Calculated properties

r2SCAN+rVV10 predicts that TeS2 (#166) has an E_exf of 18.2 meV Å⁻². optB86b-vdW predicts that β-AuSe has an E_exf of 27.7 meV Å⁻², an isolated-layer ionization energy IE (work function if metallic) of 5.89 eV, an areal magnetization of an isolated monolayer of 0 μB per nm², a computed monolayer Eg,dir − Eg of 0.43 eV and a computed Eg(monolayer) − Eg(bulk) of 1.168 eV.